Computed values

Crystal & Space group & Case & Functional & Remark & Result \\
\hline
intermetallic LaAu9Zn3 & P-1, no. 2 & Au_i⁰, 26 atoms/cell & GGA-PBEsol & - & near-Fermi-level density of states (DOS, window half-width ≈ 0.4 eV) 0.339 states/eV per atom \\
BaRuO3 & Imma & - & HSE & - & theoretical band-gap energy 0.00 eV \\
intermetallic VPd & P4/mmm, no. 123 & (110)-oriented surface, 7.5 Å slab & GGA-PBEsol & - & near-Fermi-level density of states (DOS, window half-width ≈ 0.2 eV) 1.313 states/eV per atom; spin polarization P close to the Fermi level 3.07 %; highest spin magnetic moment among all atomic sites 1.428 μB \\
bismuth gallium oxide BiGaO3 & Pcca, no. 54 & Zr_Bi, sublattice concentration 1/8 & DD-r2SCANH & - & theoretical occupied-unoccupied gap 1.757 eV; total magnetization of the cell 1 μB; highest spin magnetic moment among all atomic sites 0.126 μB \\
Ca3Zn2As4 & C2/m & - & MS-B86bl & doubtful: it includes the strain energy of another functional's geometry & heat of formation -0.83 eV per atom \\
titanium niobium germanide TiNb2Ge6 & C222, no. 21 & V_Ge⁰ (next to 5 Ge, 2 Nb and 3 Ti), 36 atoms/cell & HSE & - & near-Fermi-level density of states (DOS, window half-width ≈ 0.4 eV) 0.302 states/eV per atom \\
Zn10S2TeSe7 & P1 & close pair & HSE & doubtful: the cell, or its vacuum, may be too small for this result & binding energy Eb of the defect pair (negative for attraction) -0.006 eV \\
Ag2ZnAlTe4 & I-4 & Ge substituting for Al, 1 in 4 & r²SCAN & - & substitution energy 0.87 eV \\
LaPd4Sn2 & I4/mcm & (101) surface, 8.8 Å film & GGA-PBEsol & - & γ_surf 1.33 J/m^2 \\
intermetallic Nb3V8Al & P3m1, no. 156 & Ti_V (site 2 of 4), sublattice concentration 1/24 & HSE & doubtful: the cell isn't fully relaxed & substitution energy 0.54 eV \\
strontium cobalt platinum oxide Sr2CoPtO6 & I4/m, no. 87 & (100)-oriented surface, 5.2 Å slab & HSE & - & total magnetic moment per atom 0.30 μ_B/atom \\
La2Cu2GeSn & P-6m2 & neutral La vacancy, 24-atom cell, from the pure elements & HSE & doubtful: it includes the strain energy of another functional's geometry & ΔEf 4.55 eV \\
TiBr2 & - & sheet & r²SCAN & - & E_vac − E_CBM 4.11 eV \\
intermetallic Rh2PtAl & I-4m2, no. 119 & Ge_Al, sublattice concentration 1/8 & r2SCAN+rVV10 & - & substitution energy 1.34 eV \\
ordered GaSb0.875P0.125 & P3m1, no. 156 & - & HSE & - & heat of formation -0.25 eV per atom \\
yttrium copper phosphide YCuP & P-6m2, no. 187 & (11-20)-oriented surface, 5.8 Å slab & HSE & - & vacuum work function 3.70 eV \\
barium magnesium iron oxide Ba3MgFe2O9 & P-3m1, no. 164 & Co_Fe, sublattice concentration 1/6 & GGA-PBEsol & - & total magnetization of the cell 1 μB; highest spin magnetic moment among all atomic sites 2.092 μB \\
lanthanum rhodium antimonide LaRhSb2 & C2/m, no. 12 & V_La⁰, 32 atoms/cell & GGA-PBEsol & - & near-Fermi-level density of states (DOS, window half-width ≈ 0.4 eV) 0.679 states/eV per atom \\
Ca1 Cu3 O12 Si4 & Im-3, no. 204 & - & B3LYP & - & theoretical band-gap energy 4.07 eV \\
Ti5Ru6Sb & Immm & (001) surface, 19.6 Å film & r²SCAN & - & mean nearest-neighbour (NN) spacing 2.613 Å; film thickness (nucleus to nucleus) 17.69 Å; shortest interatomic contact 2.481 Å \\
scandium indium aluminum nitride Sc3In3AlN7 & R3m, no. 160 & Ti_Sc (site 1 of 3), sublattice concentration 1/9 & r²SCAN & - & substitution energy 1.01 eV \\
YNiSn & P-62m & - & GGA-PBEsol & - & K0 105 GPa \\
In3S4 & Fd-3m & - & rMS-RPBEl & - & near-Fermi-level density of states (DOS, window half-width ≈ 0.4 eV) 0.335 states/eV per atom \\
Lu1 O4 Sb1 & P4/nbm, no. 125 & - & GGA-PBEsol & - & electron band mass 0.32 m_e \\